First-principles data

At the r²SCAN+rVV10 level, Cs2SrCuBr6 (cesium strontium copper bromide) (P4/mmm) shows a magnetic moment of 0.00 μB per atom.
At the r²SCAN+rVV10 level, Cs3Sc3PaSe8 (cesium scandium protactinium selenide) (R-3m) shows a magnetic moment of 0.00 μB per atom.
According to r²SCAN, U2ReSi3 (uranium rhenium silicide) (P6_3/mmc) has a magnetic moment of 0.50 μB per atom.
According to r²SCAN+U+rVV10, NaNpVCl6 (sodium neptunium vanadium chloride) (P-31c) has a magnetic moment of 0.00 μB per atom.
According to r²SCAN+U, Ba2Ta3WO12 (barium tantalum tungsten oxide) (R-3m) has a magnetic moment of 0.00 μB per atom.
According to r²SCAN+rVV10, BaSr3Ni2 intermetallic (C2/m) has a magnetic moment of 0.02 μB per atom.
At the r²SCAN level, AuCu3-type PuPd3 (Pm-3m) shows a magnetic moment of 0.00 μB per atom.
According to r²SCAN+rVV10, MgHgNpI6 (P312) has a magnetic moment of 0.00 μB per atom.
At the r²SCAN+U level, Bi2FeAlO6 (bismuth iron aluminum oxide) (R3) shows a magnetic moment of 0.00 μB per atom.
According to r²SCAN+U, CeB2O4Br (P-1) has a magnetic moment of 0.12 μB per atom.
According to r²SCAN+U, Ag3CoCl2F6 (P-1) has a magnetic moment of 0.00 μB per atom.
At the r²SCAN level, Eu2Pt3Sn5 intermetallic (Cmc2_1) shows a magnetic moment of 0.00 μB per atom.